Calculated properties

With r2SCAN+rVV10, we obtain for the etch step H(g) → H (on its neighbour Si), with the surface's Ge-Si parted (the first reaction of H• near the Ge-Si back bond of (*Si)2(*SiF)GeF) on Si0.5Ge0.5(100)-(2×1) with one F per dimer atom (near the site: one Si atom starts bonded to Si at 2.35, Ge at 2.39, Ge at 2.40, Ge at 2.40 Å, 1.22 nm² cell) (remark: one random arrangement of the alloy) a length of the new Si-H bond in the product of 1.51 Å.